manganese ferrite [No. 74]
functional: r2SCAN+U
ρ_calc: 4.84 g/cc
experiment: MnFe2O4 (jacobsite, Fd-3m): density = 5.1 g/cm³

Cs6SbOBr [No. 216]
functional: r2SCAN+rVV10
ρ_calc: 4.53 g/cc
decomposition energy ΔEd (compound minus competing phases): 20 meV atom⁻¹
cohesive energy (E_coh): 2.42 eV/atom

CeAcF6 [P21/m]
functional: r2SCAN+rVV10
ρ_calc: 6.94 g/cc
decomposition energy ΔEd (compound minus competing phases): 24 meV atom⁻¹
cohesive energy (E_coh): 6.20 eV/atom

IrOsYbB2 [No. 15]
functional: DFT (r2SCAN)
ρ_calc: 13.18 g/cc
cohesive energy (E_coh): 6.57 eV/atom
DOS at EF: 1.01 per eV per atom

MgScGe [No. 139]
functional: DFT (r2SCAN)
ρ_calc: 4.00 g/cc
decomposition energy ΔEd (compound minus competing phases): -6 meV atom⁻¹
cohesive energy (E_coh): 3.85 eV/atom
DOS at EF: 0.32 per eV per atom

Al6Fe6Ti [No. 191]
functional: DFT (r2SCAN)
ρ_calc: 5.16 g/cc
decomposition energy ΔEd (compound minus competing phases): 16 meV atom⁻¹
cohesive energy (E_coh): 4.45 eV/atom
DOS at EF: 0.43 per eV per atom

SrBe2F6 [C2]
functional: DFT (r2SCAN)
ρ_calc: 3.20 g/cc
decomposition energy ΔEd (compound minus competing phases): 62 meV atom⁻¹
cohesive energy (E_coh): 5.35 eV/atom

FeNi2Cl7 [No. 12]
functional: r2SCAN+rVV10
ρ_calc: 3.35 g/cc
decomposition energy ΔEd (compound minus competing phases): 12 meV atom⁻¹
cohesive energy (E_coh): 3.52 eV/atom

Cs2NiI6 [Fm-3m]
functional: DFT (r2SCAN)
ρ_calc: 4.88 g/cc
decomposition energy ΔEd (compound minus competing phases): 66 meV atom⁻¹
cohesive energy (E_coh): 2.38 eV/atom

AlRh4Mn2Si [No. 141]
functional: DFT (r2SCAN)
ρ_calc: 8.98 g/cc
decomposition energy ΔEd (compound minus competing phases): -29 meV atom⁻¹
cohesive energy (E_coh): 5.39 eV/atom
DOS at EF: 0.14 per eV per atom

SrNiPd4As3 [Cmcm]
functional: DFT (r2SCAN)
ρ_calc: 8.31 g/cc
cohesive energy (E_coh): 4.11 eV/atom
DOS at EF: 0.38 per eV per atom

ZnSmSi [No. 194]
functional: DFT (r2SCAN)
ρ_calc: 6.59 g/cc
decomposition energy ΔEd (compound minus competing phases): -61 meV atom⁻¹
DOS at EF: 0.49 per eV per atom

Ta2AlFeO8 [No. 10]
functional: r2SCAN+U
ρ_calc: 7.38 g/cc
decomposition energy ΔEd (compound minus competing phases): 47 meV atom⁻¹

TaNCl2 [No. 44]
functional: DFT (PBE)
ρ_calc: 4.44 g/cc
decomposition energy ΔEd (compound minus competing phases): 426 meV atom⁻¹
cohesive energy (E_coh): 4.90 eV/atom
DOS at EF: 0.30 per eV per atom

potassium hexaboride [No. 221]
functional: DFT (r2SCAN)
ρ_calc: 2.31 g/cc
decomposition energy ΔEd (compound minus competing phases): -8 meV atom⁻¹
cohesive energy (E_coh): 5.51 eV/atom
DOS at EF: 0.17 per eV per atom
experiment: density = 2.29 g/cm³ (CaB6 type, cubic, liquid displacement)

BaNaSb [No. 189]
functional: DFT (r2SCAN)
ρ_calc: 4.39 g/cc
decomposition energy ΔEd (compound minus competing phases): -93 meV atom⁻¹
cohesive energy (E_coh): 2.96 eV/atom